1. BAs (F-43m) with Be replacing 1.56% of the B atoms (5.7×10²⁰ cm⁻³), periodic array of neutral dopants, at the undoped r2SCAN lattice: r²SCAN (remark: the same calculation in HSE06 missed its lab check) relative spin-orbit correction to the hole conductivity mass (host bands held rigid, equal hole density) 14 %